compound & space group & case & theory & remark & result \\
\hline
reaction Mo((CH3)3CN)2(NH)* → Mo((CH3)3CNH)((CH3)3CN)N* on Mo/N-terminated β-Mo2N(001) & - & - & harmonic transition-state theory on optB88-vdW//rev-vdW-DF2 & the same calculation in rev-vdW-DF2 missed its lab check on barriers & decadic logarithm of the forward rate coefficient in s⁻¹ at 200 °C -3.1; decadic logarithm of the forward rate coefficient in s⁻¹ at 300 °C -0.2; decadic logarithm of the forward rate coefficient in s⁻¹ at 400 °C 1.8; decadic logarithm of the backward rate coefficient in s⁻¹ at 300 °C 1.0 \\
pristine RuAl(110) & - & Pt atom (bonded to 4 C, and to 2 Ru and Al of the surface) of intact adsorbed Pt(MeCp)Me3, coverage 1.00 per nm² & r²SCAN ΔSCF on r²SCAN+rVV10 geometries & not checked against measurements; partly dissociated, with a bond stretched by over 18%; at best metastable, as a reacted form is lower; less sure for a transition metal in a compound & core-level Pt 4f7/2 binding-energy shift (relative to Pt bonded to 8 C in gaseous Pt(MeCp)Me3, after adding the adsorbate-free surface's work function) -1.83 eV; initial-state part of the Pt 4f7/2 shift (relative to Pt bonded to 8 C in gaseous Pt(MeCp)Me3, after adding the adsorbate-free surface's work function) 1.04 eV; final-state (screening) part of the Pt 4f7/2 shift (relative to Pt bonded to 8 C in gaseous Pt(MeCp)Me3, after adding the adsorbate-free surface's work function) -2.87 eV \\
clean Rh(100) surface after uptake of 10.5 F atoms/nm² & - & removal of one surface atom as Rh(g), 1.15 nm² cell & RPBE//r²SCAN+rVV10 & not checked against measurements; an upper bound & energy of removal at the most favourable site found, using surface ligands where any are needed 5.01 eV \\
gas-phase reaction Mo(MeCp)(CO)(NO) + Si(OH)(OSiH3)3 → MoH(OSi(OSiH3)3)(MeCp)(CO)(NO) & - & second reactant: a molecular model of a lone silanol; surface modeled: silica & PW6B95-D3(BJ)//ωB97X-D3(BJ) & not checked against measurements & H(TS) − H(separated reactants) at 298 K on the singlet (S = 0) surface -38.5 kJ mol⁻¹ \\
CdTe (cadmium telluride) & - & Al-for-Cd substitution (Al$_{\mathrm{Cd}}$) & r²SCAN+rVV10 with HSE06 band edges & this method missed its lab check & most positive stable charge state 1 e; lowest thermodynamically stable charge state 0.00 e \\
decomposition of SiH$_{3}$CH$_{3}$* to SiH$_{2}$CH$_{3}$* + H* on the Co/Si termination of CoSi(100) in the presence of preadsorbed cobalt (20.5 atoms/nm²) & - & 1.17 nm² cell & harmonic transition-state theory on RPBE//rev-vdW-DF2 & an adsorbed state may be short-lived; only an estimate, as no saddle converged; may be too fast, as any rise to the separated fragments isn't counted & log10 of the reverse reaction rate per site in s⁻¹ at unit coverages and 300 °C 5.8 \\
adsorbed HCHO on Mo(110) with preadsorbed Br at 6.2 atoms/nm² & - & 1.12 nm² cell & optB88-vdW//rev-vdW-DF2 & the same calculation in rev-vdW-DF2 missed its lab check on clean surfaces & adsorption energy E$_{ads}$ (negative = bound) -1.71 eV; adsorption energy penalty vs. the clean surface (positive = weaker binding) 0.63 eV \\
AlN (wurtzite), Si content 6.25% of cation sites, compensating cation vacancies 2.08% of cation sites & - & (0001) film at -3% biaxial strain, one quasi-random Al44Si3N48 cell, uniform polarization reversal through the layered hexagonal structure & r²SCAN+rVV10 & - & transition-state cell volume normalized per cation site 18.24 Å^3; c/a ratio in the transition-state geometry 1.557; calculated band-gap energy (at the transition state) 4.03 eV \\
CaF$_{2}$ (calcium fluoride) & No. 225 & vacancy-vacancy pair (v$_{\mathrm{F}}$–v$_{\mathrm{F}}$), in its lowest form at each charge & DFT (r2SCAN) & not checked against measurements & acceptor ionization energy (0/−) 7.49 eV; pressure coefficient of the (0/-1) charge transition level with respect to the valence band edge 39 meV/GPa; pressure coefficient of the (0/-1) transition level relative to the conduction band, as depth below the CBM 28 meV/GPa \\
the reaction Hf(NH2)F2* + H* → Hf(NH2)F* + HF* on Hf/N-terminated HfN(100) & - & - & harmonic transition-state theory on RPBE//rev-vdW-DF2 & freeing the products takes more than this barrier; only an estimate, as no saddle converged; a reactant or product has no intact minimum & log10 of the forward rate constant in s⁻¹ at 200 °C, per site at unit coverages -17.4; log10 of the forward rate constant in s⁻¹ at 300 °C, per site at unit coverages -12.2; log10 of the forward rate constant in s⁻¹ at 400 °C, per site at unit coverages -8.5 \\
underdense amorphous InGaZnO$_{4}$ of density 5.53 g/cm³ & - & Ga atom (bonded to 5 O; 2.86 Å from the defect) at interstitial H (charge +1; as a hydroxyl; nearest metals Ga at 2.3 Å, Zn at 2.4 Å, Zn at 2.5 Å, Zn at 2.5 Å and Ga at 2.9 Å) & DFT (r2SCAN) & such values missed their lab check; a learned potential made the glass & ⁷¹Ga QCC (C_Q) -17.6 MHz; EFG asymmetry parameter η 0.62 \\
stibnite Sb2S3 & Pnma & K on Sb's site, on the 4c site with 6 S neighbours at a mean 2.84 Å & DD-RSH-CAM & - & nearest-neighbor K-S distance (charge state 0) 2.98 Å; potassium displacement from the lattice site in the 0 charge state 0.76 Å; nearest-neighbor K-S distance (charge state -2) 3.02 Å; potassium displacement from the lattice site in the -2 charge state 0.57 Å \\
Ti$_{3}$SiC$_{2}$ (titanium silicon carbide) & No. 194 & Cr-for-Ti substitution (Cr$_{\mathrm{Ti}}$), the lowest of the inequivalent sites & optB86b-vdW on r²SCAN geometries & - & Cr magnetic moment 0.28 μB \\
β-Si3N4(0001) with 6.0 NH2 and 6.0 NH per nm² & - & reaction N-H* + Ge(OMe)4 → N-Ge(OMe)3* + MeOH (first ligand exchange), 1.50 nm² cell & RPBE//r²SCAN+rVV10 & r2SCAN+rVV10 missed its lab check on barriers & activation energy from the adsorbed state 0.73 eV; TS energy relative to isolated reactants 1.40 eV; reverse activation barrier E$_{a}$,r with respect to the adsorbed products 0.66 eV; overall barrier height including desorption, max(E$_{j}$ − E$_{i}$) over all states i and later states j 1.40 eV \\
anatase titanium dioxide & No. 141 & Al-Y pair (Al$_{\mathrm{Ti}}$–Y$_{\mathrm{Ti}}$), charge -1, spin 1/2, about Cs symmetry, nucleus: O with 3 Ti at 1.92 to 2.00 Å, 2.69 Å from the atom with the most spin, mean of 2 alike & r²SCAN on HSE06 geometries & this charge is never the stable one & net unpaired spin inside the atomic Voronoi polyhedron 0.042 electrons \\
BiSbTe3 & P2/m & Cd on Bi's site, an ordered alloy, with the pure elements as reservoirs & rev-vdW-DF2 with HSE06 band edges & an unsure finite-size correction; not checked against measurements & formation energy with the Fermi level at midgap -0.11 eV; lowest-formation-energy charge state at midgap -1 e \\
O vacancy near the interface of HfO2/SiO2 on Si(001) (model 2) & - & 2.0 Å into the amorphous HfO2 from interface 3, the second interface of SiO2 with HfO2, at a site bonded to 3 Hf & hybrid DFT (HSE06) & one site in one model; a metastable level; a nearby site is lower; a lower state of another sort isn't counted; this method missed its lab check & mass-weighted distortion ΔQ (+1/0) 6.8 amu^½ Å \\
the 180° domain wall on (11-20) in wurtzite Zn0.750Be0.250O & - & the armchair inversion boundary, one random arrangement of 240 sites & r²SCAN+rVV10 & - & single-domain lattice parameter a 3.085 Å; c-axis lattice parameter (single domain) 5.000 Å \\
CH$_{2}$CH(CH$_{2}$)O(a) → CH$_{2}$CH(CH)O(a) + H(a) on the Ir(100) facet & - & - & optB88-vdW//rev-vdW-DF2 & not checked against measurements & reaction energy with each species adsorbed separately 0.01 eV \\
amorphous In-Zn mixed oxide with a molar In-to-Zn ratio of 1:1 & - & Zn atom (bonded to 5 O and 1 H; to 4 O without the defect; 1.99 Å from the defect) at interstitial H (charge -1; as H on metal; nearest metals In at 1.9 Å, Zn at 2.0 Å, In at 2.2 Å, In at 3.0 Å and In at 3.4 Å) & LAK on r²SCAN geometries & such values missed their lab check; a learned potential made the glass; usually not the lowest form at this charge; includes a lasting rearrangement of the glass & zinc-67 quadrupolar coupling C_Q -19.9 MHz \\
(10$\bar{1}$0) surface of GaN, capped with one OH per top-layer Ga and one H per top-layer N, after uptake of 2.0 HCl per nm² & - & 0.99 nm² cell & r²SCAN+rVV10 & from a provisional projection & bond-averaged H-O ICOHP for added H atoms with O coordination number 1 -9.27 eV; mean ICOBI per H–O bond, added H with 1 O neighbors 0.76 \\
elementary step Si$_{3}$H$_{8}$* → SiH$_{3}$SiH$_{2}$* + SiH$_{3}$* on NiSi(111) (Ni/Si termination) precovered with 6.9 Cl per nm² & - & 1.16 nm² cell & optB88-vdW//rev-vdW-DF2 & not checked against measurements; an adsorbed state may be short-lived & reaction energy with each species adsorbed separately -0.55 eV \\
O-vacancy–F complex near the interface of SiO$_{2}$ on the basal polar faces of 4H-SiC & - & 3.1 Å into the amorphous SiO2 from interface 1, the Si face, (0001), of 4H-SiC against SiO2 & HISS & one site in one model; shallow levels aren't counted & stable charge state at the VBM of 4H-SiC 1 e; most stable charge state when E$_{F}$ lies at the CBM of 4H-SiC -1 e \\
the gas-phase dissociation Cr(C6H6)(CO)2⁺ → Cr(CO)2 + C6H6⁺ & - & - & ωB97M-V//ωB97X-D3(BJ) & not checked against measurements; spin-contaminated & dissociation energy at 0 K 5.24 eV \\
monoclinic hafnium oxide & - & C-Nb pair (C$_{\mathrm{O}}$–Nb$_{\mathrm{Hf}}$), charge 0, spin 1/2, on the O site with 4 Hf at a mean 2.20 Å, about C1 symmetry, nucleus: Hf with 6 O at 2.03 to 2.28 Å and 1 C at 2.26 Å, 2.26 Å from the atom with the most spin & DD-PBE0 on HSE06 geometries & hardly checked against measurements for such a metal; this charge is never the stable one; the isotropic part lacks core polarization & Hf-177 isotropic HFCC 29.4 MHz; axial part (A∥ − A$_{iso}$)/2 of the ¹⁷⁷Hf hyperfine tensor 4.46 MHz \\
cubic yttrium oxide & - & Si-for-Y substitution (Si$_{\mathrm{Y}}$), charge +2, C1 but nearly C2 symmetry, local vibrational mode: the highest of 4, mainly a stretch of O-Si & HSE06 at r²SCAN's lattice & its lab check passed, but had no case like this & vibrational frequency in the harmonic approximation 802 cm^-1 \\
amorphous 2:1:3 indium-gallium-zinc oxide & - & Zn atom (bonded to 5 O; 3.18 Å from the defect) at an O vacancy holding one H (charge +1; as H on metal; the missing O was bonded to 2 In and 1 Ga; nearest metals In at 2.1 Å, In at 2.3 Å, Ga at 2.7 Å, Zn at 3.0 Å and Ga at 3.2 Å) & HSE06 on r²SCAN geometries & such values missed their lab check; a learned potential made the glass; includes a lasting rearrangement of the glass & zinc-67 quadrupolar coupling C_Q 25.2 MHz \\
HCOOH(ads) → CHOH(ads) + O(ads) on Ru(0001) with 1.3 nm⁻² of preadsorbed 2,4-dimethylpentadienyl & - & 1.59 nm² cell, dmpd: 2,4-dimethylpentadienyl & rev-vdW-DF2 & not checked against measurements; an adsorbed state may be short-lived & reaction energy with each species adsorbed separately -0.46 eV \\
O site occupied by C in a stack of amorphous Al$_{2}$O$_{3}$ between two TiN(001) contacts with an extra 5.2 O per nm² & - & 8.7 Å from the electrode's outer plane at interface 1, in the amorphous Al2O3, at a site bonded to 3 Al, 8.6×10¹³ per cm² & LAK & one site in one model; includes another atom's leaving its site & charge state adopted at the electrode's Fermi energy 2 e; defect-induced gain in Bader electrons of the electrode 0.73; QTAIM atomic charge of C -0.29 e \\
rutile tin dioxide & - & S-for-O substitution (S$_{\mathrm{O}}$), charge +1, spin 1/2, about C2v symmetry, nucleus: O with 3 Sn at 2.06 to 2.08 Å, 2.98 Å from the atom with the most spin, mean of 4 alike & hybrid DFT (HSE06) & this charge is never the stable one & ¹⁷O A-tensor eigenvalue of smallest magnitude -0.55 MHz; ¹⁷O A-tensor eigenvalue of intermediate magnitude -0.84 MHz; principal component of A(¹⁷O) with the largest absolute value -16.6 MHz; core-polarisation term of the isotropic ¹⁷O HFCC 4.15 MHz \\
amorphous In-Zn oxide (In:Zn = 1:5) & - & 13 non-hydroxyl O atoms (those within 4 Å of the defect) at interstitial H (charge +1; as a hydroxyl; nearest metals Zn at 2.4 Å, Zn at 2.5 Å, Zn at 2.5 Å, Zn at 2.6 Å and Zn at 2.6 Å) & DFT (r2SCAN) & not checked against measurements; a learned potential made the glass; includes a lasting rearrangement of the glass; without the cell's charged background, about 0.2 eV higher per unit of positive charge & average initial-state O 1s BE shift vs. the same atoms in the defect-free cell -0.03 eV \\
gas-phase abstraction Ni(tmeda)Cl$_{2}$ + Cl → Ni(CH$_{3}$N(CH$_{3}$)CH$_{2}$CHN(CH$_{3}$)CH$_{3}$)Cl$_{2}$ + HCl & - & tmeda: tetramethylethylenediamine & r²SCAN-D4//ωB97X-D3(BJ) & the same calculation in ωB97M-V missed its lab check on activation energies; spin-contaminated; part of the path wasn't followed, so the barrier may be higher & activation enthalpy at 298 K relative to the separated reactants on the doublet surface -76.3 kJ mol⁻¹ \\